{"compound": "wurtzite AlN with Mg on 8.33% of the cation sites and Ti on 8.33% of the cation sites", "system": "(0001) film at +1% biaxial strain, one quasi-random Al40Mg4Ti4N48 cell, single domain", "method": "r2SCAN+rVV10", "clamped-ion piezoelectric coefficient e33 [C m⁻²]": -0.42, "e33, ionic part [C m⁻²]": 2.51, "frozen-ion elastic constant C33 [GPa]": 416}
{"compound": "monoclinic gallium oxide", "system": "tungsten on the gallium site, charge +3, on the Ga site with 6 O at 1.94 to 2.07 Å, atom: O with 1 W at 1.94 Å and 3 Ga at 1.95 to 2.26 Å, 1.9 Å from the defect", "method": "DFT (r2SCAN)", "O Bader charge q (ground state) [e]": -1.24, "O Bader charge variation ΔQ with respect to the perfect lattice [e]": 0.07}
{"compound": "Al(CH3)* on Co(0001)", "system": "A = 0.85 nm²", "method": "optB88-vdW//rev-vdW-DF2", "remark": "not checked against measurements; the surface itself rearranges; at best metastable in rev-vdW-DF2; a forced packing, past saturation", "adlayer formation energy per adsorbate at 12.9/nm², with bulk Al, gaseous CH4 and gaseous H2 as reference states [eV]": 0.34}
{"compound": "gas-phase dissociation MoO2Me⁺ → MoO2⁺ + CH3", "method": "ωB97M-V//ωB97X-D3(BJ)", "remark": "not checked against measurements", "energy change on dissociation at 0 K [eV]": 2.99}